[DFT (r2SCAN)] rhombohedral lanthanum zinc hafnium oxide La₂ZnHfO₆ (R3̄): splitting of the top two valence bands = 0.05 eV
[r2SCAN+rVV10] tetragonal calcium indium selenide CaInSe₂ (P4/mmm): plasma frequency ω_p = 4.40 eV, RMS Fermi velocity = 8.31 ×10⁵ m/s, interconnect figure of merit ρλ = 22.1 ×10⁻¹⁶ Ω m², smallest intraband plasma frequency = 3.77 eV, ω_p,max = 4.69 eV, product of resistivity and electron mean free path along the most favourable axis = 20.7 ×10⁻¹⁶ Ω m²